DFT results

Calculations on MgHgTe2 (space group I-42d) with r2SCAN+rVV10 yield a high-frequency edge of the phonon DOS of 269 1/cm, a highest zone-center longitudinal optical phonon frequency of 269 1/cm, an average phonon frequency ⟨ω⟩ of 122 1/cm, a Debye temperature Θ_D based on the mean phonon frequency ⟨ω⟩ of 234 K, a largest gap in the vibrational density of states (VDOS) of 103 1/cm and an energy of zero-point lattice vibrations of 22.7 meV/atom. Calculations on MgV4O9 (space group P4/n) with r2SCAN+U yield a high-frequency edge of the phonon DOS of 1068 1/cm, a highest zone-center longitudinal optical phonon frequency of 1066 1/cm, an average phonon frequency ⟨ω⟩ of 405 1/cm, a Debye temperature Θ_D based on the mean phonon frequency ⟨ω⟩ of 778 K, a largest gap in the vibrational density of states (VDOS) of 213 1/cm and an energy of zero-point lattice vibrations of 75.4 meV/atom. With r2SCAN+rVV10, we obtain for BaMnSe3 (space group C2/c) (remark: has imaginary modes; may be too low, without LO-TO splitting) a high-frequency edge of the phonon DOS of 275 1/cm. Calculations on α-BaZn2As2 (space group Pnma) with r2SCAN yield a high-frequency edge of the phonon DOS of 229 1/cm, a highest zone-center longitudinal optical phonon frequency of 229 1/cm, an average phonon frequency ⟨ω⟩ of 132 1/cm, a Debye temperature Θ_D based on the mean phonon frequency ⟨ω⟩ of 252 K, a largest gap in the vibrational density of states (VDOS) of 0 1/cm and an energy of zero-point lattice vibrations of 24.5 meV/atom. With r2SCAN+rVV10, we obtain for BaCaAuBi (space group F-43m) a high-frequency edge of the phonon DOS of 164 1/cm, a highest zone-center longitudinal optical phonon frequency of 143 1/cm, an average phonon frequency ⟨ω⟩ of 77 1/cm, a Debye temperature Θ_D based on the mean phonon frequency ⟨ω⟩ of 148 K, a largest gap in the vibrational density of states (VDOS) of 6 1/cm and an energy of zero-point lattice vibrations of 14.3 meV/atom. Calculations on Ba3Fe2TiO9 (space group P63mc) with r2SCAN+U yield a high-frequency edge of the phonon DOS of 768 1/cm, an average phonon frequency ⟨ω⟩ of 305 1/cm, a Debye temperature Θ_D based on the mean phonon frequency ⟨ω⟩ of 586 K, a largest gap in the vibrational density of states (VDOS) of 27 1/cm, an energy of zero-point lattice vibrations of 56.8 meV/atom and a specific heat at constant volume at 298 K of 0.427 J g⁻¹ K⁻¹. Calculations on AgInSnSe4 (space group I-4) with r2SCAN+rVV10 yield a high-frequency edge of the phonon DOS of 249 1/cm, a highest zone-center longitudinal optical phonon frequency of 249 1/cm, an average phonon frequency ⟨ω⟩ of 130 1/cm, a Debye temperature Θ_D based on the mean phonon frequency ⟨ω⟩ of 249 K, a largest gap in the vibrational density of states (VDOS) of 19 1/cm and an energy of zero-point lattice vibrations of 24.1 meV/atom. With r2SCAN, we obtain for YbAl2S4 (space group Cccm) a high-frequency edge of the phonon DOS of 527 1/cm, an average phonon frequency ⟨ω⟩ of 248 1/cm, a Debye temperature Θ_D based on the mean phonon frequency ⟨ω⟩ of 476 K, a largest gap in the vibrational density of states (VDOS) of 17 1/cm, an energy of zero-point lattice vibrations of 46.1 meV/atom and a specific heat at constant volume at 298 K of 0.425 J g⁻¹ K⁻¹. With r2SCAN+rVV10, we obtain for LaAg5Te4 (space group Immm) (remark: has imaginary modes; may be too low, without LO-TO splitting) a high-frequency edge of the phonon DOS of 155 1/cm. With r2SCAN+rVV10, we obtain for MgHg2Cd2Se5 (space group I-4m2) a high-frequency edge of the phonon DOS of 313 1/cm and a highest zone-center longitudinal optical phonon frequency of 313 1/cm. Calculations on grattarolaite (Fe3O3(PO4)) with r2SCAN+U yield a high-frequency edge of the phonon DOS of 1143 1/cm, a highest zone-center longitudinal optical phonon frequency of 1143 1/cm, an average phonon frequency ⟨ω⟩ of 433 1/cm, a Debye temperature Θ_D based on the mean phonon frequency ⟨ω⟩ of 832 K, a largest gap in the vibrational density of states (VDOS) of 195 1/cm and an energy of zero-point lattice vibrations of 80.6 meV/atom. Calculations on CaCoP2O7 (space group P-1) with r2SCAN+U yield a high-frequency edge of the phonon DOS of 1233 1/cm, a highest zone-center longitudinal optical phonon frequency of 1233 1/cm, an average phonon frequency ⟨ω⟩ of 484 1/cm, a Debye temperature Θ_D based on the mean phonon frequency ⟨ω⟩ of 928 K, a largest gap in the vibrational density of states (VDOS) of 170 1/cm and an energy of zero-point lattice vibrations of 89.9 meV/atom. Calculations on Mg3Al2Se6 (space group R3) with r2SCAN+rVV10 yield a high-frequency edge of the phonon DOS of 393 1/cm, a highest zone-center longitudinal optical phonon frequency of 393 1/cm, an average phonon frequency ⟨ω⟩ of 201 1/cm, a Debye temperature Θ_D based on the mean phonon frequency ⟨ω⟩ of 386 K, a largest gap in the vibrational density of states (VDOS) of 47 1/cm and an energy of zero-point lattice vibrations of 37.4 meV/atom. Calculations on SrCa2SnSe4 (space group P2/m) with r2SCAN+rVV10 yield a high-frequency edge of the phonon DOS of 251 1/cm, a highest zone-center longitudinal optical phonon frequency of 251 1/cm, an average phonon frequency ⟨ω⟩ of 127 1/cm, a Debye temperature Θ_D based on the mean phonon frequency ⟨ω⟩ of 244 K, a largest gap in the vibrational density of states (VDOS) of 0 1/cm and an energy of zero-point lattice vibrations of 23.6 meV/atom. Calculations on rhodium silicide (space group P21/c) with r2SCAN (remark: may be too low, without LO-TO splitting) yield a high-frequency edge of the phonon DOS of 463 1/cm. With r2SCAN, we obtain for barringerite (diiron phosphide) a high-frequency edge of the phonon DOS of 468 1/cm, an average phonon frequency ⟨ω⟩ of 253 1/cm, a Debye temperature Θ_D based on the mean phonon frequency ⟨ω⟩ of 486 K, a largest gap in the vibrational density of states (VDOS) of 13 1/cm, an energy of zero-point lattice vibrations of 47.1 meV/atom and a specific heat at constant volume at 298 K of 0.457 J g⁻¹ K⁻¹. With r2SCAN, we obtain for Co2GaAl (space group Fm-3m) a high-frequency edge of the phonon DOS of 369 1/cm, an average phonon frequency ⟨ω⟩ of 239 1/cm, a Debye temperature Θ_D based on the mean phonon frequency ⟨ω⟩ of 458 K, a largest gap in the vibrational density of states (VDOS) of 54 1/cm, an energy of zero-point lattice vibrations of 44.4 meV/atom and a specific heat at constant volume at 298 K of 0.414 J g⁻¹ K⁻¹. Calculations on Ag2Mg2TeO6 (space group C2/m) with r2SCAN yield a high-frequency edge of the phonon DOS of 736 1/cm, a highest zone-center longitudinal optical phonon frequency of 736 1/cm, an average phonon frequency ⟨ω⟩ of 359 1/cm, a Debye temperature Θ_D based on the mean phonon frequency ⟨ω⟩ of 689 K, a largest gap in the vibrational density of states (VDOS) of 0 1/cm and an energy of zero-point lattice vibrations of 66.7 meV/atom. Calculations on In2TiO5 (space group Pnma) with r2SCAN yield a high-frequency edge of the phonon DOS of 909 1/cm, a highest zone-center longitudinal optical phonon frequency of 847 1/cm, an average phonon frequency ⟨ω⟩ of 349 1/cm, a Debye temperature Θ_D based on the mean phonon frequency ⟨ω⟩ of 669 K, a largest gap in the vibrational density of states (VDOS) of 0 1/cm and an energy of zero-point lattice vibrations of 64.9 meV/atom. Calculations on KCr(C2O4)2·2H2O (space group C2/m) with r2SCAN+U yield a high-frequency edge of the phonon DOS of 3293 1/cm, a highest zone-center longitudinal optical phonon frequency of 3293 1/cm, an average phonon frequency ⟨ω⟩ of 795 1/cm, a Debye temperature Θ_D based on the mean phonon frequency ⟨ω⟩ of 1525 K, a largest gap in the vibrational density of states (VDOS) of 1377 1/cm and an energy of zero-point lattice vibrations of 147.8 meV/atom. With r2SCAN+rVV10, we obtain for Cs2SeBr4Cl2 (space group I4/mmm) a high-frequency edge of the phonon DOS of 291 1/cm, a highest zone-center longitudinal optical phonon frequency of 291 1/cm, an average phonon frequency ⟨ω⟩ of 106 1/cm, a Debye temperature Θ_D based on the mean phonon frequency ⟨ω⟩ of 204 K, a largest gap in the vibrational density of states (VDOS) of 37 1/cm and an energy of zero-point lattice vibrations of 19.8 meV/atom. Calculations on AgCoPdO4 (space group Imma) with r2SCAN+U yield a high-frequency edge of the phonon DOS of 650 1/cm, a highest zone-center longitudinal optical phonon frequency of 649 1/cm, an average phonon frequency ⟨ω⟩ of 383 1/cm, a Debye temperature Θ_D based on the mean phonon frequency ⟨ω⟩ of 734 K, a largest gap in the vibrational density of states (VDOS) of 0 1/cm and an energy of zero-point lattice vibrations of 71.2 meV/atom. Calculations on Ba4CaCu2O6(CO3) (space group Amm2) with r2SCAN (remark: Its Cu is formally divalent, but has no moment here. Opposed spins weren't tried, and may lie lower and have a far wider gap, so this state and its values may be false) yield a high-frequency edge of the phonon DOS of 1470 1/cm and a highest zone-center longitudinal optical phonon frequency of 1469 1/cm. With r2SCAN+U, we obtain for Ba4Mn2O7 (space group Cmce) a high-frequency edge of the phonon DOS of 614 1/cm, a highest zone-center longitudinal optical phonon frequency of 614 1/cm, an average phonon frequency ⟨ω⟩ of 262 1/cm, a Debye temperature Θ_D based on the mean phonon frequency ⟨ω⟩ of 503 K, a largest gap in the vibrational density of states (VDOS) of 0 1/cm and an energy of zero-point lattice vibrations of 48.7 meV/atom. Calculations on magnesium germanium phosphide (space group P-4m2) with r2SCAN yield a high-frequency edge of the phonon DOS of 438 1/cm, a highest zone-center longitudinal optical phonon frequency of 438 1/cm, an average phonon frequency ⟨ω⟩ of 253 1/cm, a Debye temperature Θ_D based on the mean phonon frequency ⟨ω⟩ of 486 K, a largest gap in the vibrational density of states (VDOS) of 0 1/cm and an energy of zero-point lattice vibrations of 47.1 meV/atom. Calculations on potassium sodalite (K4Al3Si3O12Cl) with r2SCAN yield a high-frequency edge of the phonon DOS of 1114 1/cm, an average phonon frequency ⟨ω⟩ of 433 1/cm, a Debye temperature Θ_D based on the mean phonon frequency ⟨ω⟩ of 830 K, a largest gap in the vibrational density of states (VDOS) of 248 1/cm, an energy of zero-point lattice vibrations of 80.5 meV/atom and a specific heat at constant volume at 298 K of 0.731 J g⁻¹ K⁻¹. With r2SCAN, we obtain for AgTeF6 (space group Fm-3m) (remark: may be too low, without LO-TO splitting) a high-frequency edge of the phonon DOS of 485 1/cm. With r2SCAN+rVV10, we obtain for SrMg2As2 (space group P-3m1) a high-frequency edge of the phonon DOS of 323 1/cm, a highest zone-center longitudinal optical phonon frequency of 304 1/cm, an average phonon frequency ⟨ω⟩ of 178 1/cm, a Debye temperature Θ_D based on the mean phonon frequency ⟨ω⟩ of 342 K, a largest gap in the vibrational density of states (VDOS) of 19 1/cm and an energy of zero-point lattice vibrations of 33.1 meV/atom. Calculations on Ba2Sn3O8 (space group C2/m) with r2SCAN yield a high-frequency edge of the phonon DOS of 634 1/cm, a highest zone-center longitudinal optical phonon frequency of 634 1/cm, an average phonon frequency ⟨ω⟩ of 320 1/cm, a Debye temperature Θ_D based on the mean phonon frequency ⟨ω⟩ of 615 K, a largest gap in the vibrational density of states (VDOS) of 0 1/cm and an energy of zero-point lattice vibrations of 59.6 meV/atom. Calculations on scandium tellurite (space group P63/m) with r2SCAN yield a high-frequency edge of the phonon DOS of 889 1/cm, an average phonon frequency ⟨ω⟩ of 349 1/cm, a Debye temperature Θ_D based on the mean phonon frequency ⟨ω⟩ of 669 K, a largest gap in the vibrational density of states (VDOS) of 181 1/cm, an energy of zero-point lattice vibrations of 64.8 meV/atom and a specific heat at constant volume at 298 K of 0.436 J g⁻¹ K⁻¹. Calculations on GeSb4Te6S (space group P-3m1) with r2SCAN+rVV10 yield a high-frequency edge of the phonon DOS of 227 1/cm, a highest zone-center longitudinal optical phonon frequency of 227 1/cm, an average phonon frequency ⟨ω⟩ of 97 1/cm, a Debye temperature Θ_D based on the mean phonon frequency ⟨ω⟩ of 186 K, a largest gap in the vibrational density of states (VDOS) of 0 1/cm and an energy of zero-point lattice vibrations of 18.1 meV/atom. With r2SCAN, we obtain for K2PbP4O12 (space group I-4) a high-frequency edge of the phonon DOS of 1318 1/cm, a highest zone-center longitudinal optical phonon frequency of 1315 1/cm, an average phonon frequency ⟨ω⟩ of 469 1/cm, a Debye temperature Θ_D based on the mean phonon frequency ⟨ω⟩ of 900 K, a largest gap in the vibrational density of states (VDOS) of 90 1/cm and an energy of zero-point lattice vibrations of 87.3 meV/atom.